tetragonal BaAg2Ga2 (space group P4/nmm) / r2SCAN / volume: 23.5 Å³/atom
hexagonal Ti6BeSb2 (space group P-62m) / r2SCAN / mean Bader charge (Ti): 0.88 e / mean Bader charge (Be): -1.64 e / mean Bader charge (Sb): -1.82 e
FeRh4ZnIn2 (space group P4/mmm) / r2SCAN (remark: metallic, and in good metals electrons carry most of the heat) / bulk over shear modulus: 2.38 / longitudinal sound speed: 5.25 km/s / transverse sound speed: 2.73 km/s / mean sound speed: 3.05 km/s / Debye temperature: 369 K / minimum lattice thermal conductivity: 0.98 W/(m K)
monoclinic SrPb2O2Se (space group P2_1/m) / HSE06 / calculated band gap: 2.61 eV
Ba2LaTeO6 (space group I4/m) / r2SCAN / electrons per atom (filled shells, Ba 5p): 5.9 / band centre from the Fermi level (filled shells, Ba 5p): -13.85 eV / electrons per atom (filled shells, La 5d): 1.3 / band centre from the Fermi level (filled shells, La 5d): -5.02 eV / electrons per atom (filled shells, La 4f): 0.3 / band centre from the Fermi level (filled shells, La 4f): -4.16 eV
monoclinic PdPt5Zn6 (space group P2/m) / r2SCAN / mean Bader charge (Pd): -0.34 e / mean Bader charge (Pt): -0.70 e / mean Bader charge (Zn): 0.64 e
triclinic GeTeCl (space group P-1) / HSE06 / calculated least direct gap: 1.03 eV / calculated band gap with spin-orbit coupling: 0.49 eV / calculated least direct gap with spin-orbit coupling: 0.98 eV
rhombohedral Sc3Hf4ZrN8 (space group R-3m) / r2SCAN / elastic constant (C11): 493 GPa / elastic constant (C12): 124 GPa / elastic constant (C13): 137 GPa / elastic constant (C33): 474 GPa / elastic constant (C44): 194 GPa / elastic constant (C14): -17.8 GPa
orthorhombic MgNi2P (space group Cmcm) / r2SCAN / field gradient Vzz (Mg): 0.48 ×10²¹ V/m² / field gradient's asymmetry (Mg): 0.11 / quadrupole coupling size (Mg): 2.30 MHz / highest NQR line (Mg): 0.689 MHz / field gradient Vzz (Ni): -1.72 ×10²¹ V/m² / field gradient's asymmetry (Ni): 0.45
monoclinic Rb2ThCl4F2 (space group C2/m) / r2SCAN+rVV10 / energy above hull: 70 meV/atom / cohesive energy: 4.62 eV/atom / density: 3.97 g/cm³ / formation energy with spin-orbit coupling: -2.953 eV/atom
tetragonal Zr2O (space group P4_2/mnm) / r2SCAN / energy of formation: -1.93 eV/atom
tetragonal Zn2NF (space group I-42d) / r2SCAN / mean Bader charge (Zn): 1.16 e / mean Bader charge (N): -1.49 e / mean Bader charge (F): -0.82 e
monoclinic K3Ca2BiO6 (space group C2/m) / r2SCAN shifted to the HSE06 gap / refractive index at 589 nm (perpendicular to the ab plane): 1.87 / refractive index at 589 nm (along a): 1.95 / refractive index at 589 nm (along b): 1.95
tetragonal Ca2PoF2 (space group I4/mmm) / r2SCAN / mean Bader basin volume (Ca): 13.1 Å³ / mean Bader basin volume (Po): 47.4 Å³ / mean Bader basin volume (F): 13.9 Å³
monoclinic C12H14Cl2N4Pd2 (space group P2_1/c) / r2SCAN+rVV10 / field gradient Vzz (Cl): 9.79 ×10²¹ V/m² / field gradient's asymmetry (Cl): 0.34 / quadrupole coupling size (Cl): 19.3 MHz / highest NQR line (Cl): 9.86 MHz
tetragonal ordered Hf1.5Zr0.5Rh (space group P4mm) / r2SCAN / shear modulus: 60.1 GPa / Young's modulus: 159 GPa / Poisson ratio: 0.33 / density: 12.3 g/cm³ / hydrostatic bulk modulus: 152 GPa / universal anisotropy index: 0.22
triclinic C8H12CuN18O6 (space group P-1) / r2SCAN+rVV10 shifted to the HSE06 gap / onset of direct absorption at 1 per μm: 5.72 eV / calculated onset above band gap: 1.64 eV / onset of direct absorption at 10 per μm: 6.56 eV / direct absorption at 589 nm: 0.00 per μm / efficiency of an ideal solar cell 0.5 μm thick by direct absorption: 0.0 %
monoclinic La8CoRuRh2 (space group P2/m), 99Ru Mössbauer spectroscopy / r2SCAN / isomer shift against Ru metal (Ru): 0.40 mm/s / quadrupole coupling (Ru): 0.31 mm/s / field gradient Vzz (Ru): 4.03 ×10²¹ V/m² / field gradient's asymmetry (Ru): 0.32
monoclinic Ti2GaGe (space group P2_1/m) / r2SCAN / electrons per atom (filled shells, Ge 4s): 1.3 / band centre from the Fermi level (filled shells, Ge 4s): -9.24 eV / electrons per atom (filled shells, Ge 4p): 3.1 / band centre from the Fermi level (filled shells, Ge 4p): -3.43 eV
Ti5ZnSb2 (space group I4/mcm) / r2SCAN / shear modulus: 71.4 GPa / Young's modulus: 180 GPa / Poisson ratio: 0.26 / density: 6.48 g/cm³ / hydrostatic bulk modulus: 125 GPa / universal anisotropy index: 0.20
orthorhombic MnRhP2 (space group Pmc2_1) / r2SCAN (remark: metallic, and in good metals electrons carry most of the heat) / bulk over shear modulus: 1.29 / longitudinal sound speed: 5.84 km/s / transverse sound speed: 3.61 km/s / mean sound speed: 3.98 km/s / Debye temperature: 499 K / minimum lattice thermal conductivity: 1.3 W/(m K)
Ni3Pt4Al (space group I4/mmm) / r2SCAN / states at the Fermi level: 0.79 per eV per atom
cubic LiYAuAl (space group F-43m) / r2SCAN / energy above hull: 0.0 meV/atom / cohesive energy: 3.85 eV/atom / density: 7.18 g/cm³ / formation energy with spin-orbit coupling: -0.692 eV/atom
Sr2H3B5O11 (space group C2) / r2SCAN shifted to the HSE06 gap / onset of direct absorption at 1 per μm: 7.57 eV / calculated onset above band gap: 0.20 eV / onset of direct absorption at 10 per μm: 8.58 eV / direct absorption at 589 nm: 0.00 per μm / efficiency of an ideal solar cell 0.5 μm thick by direct absorption: 0.0 %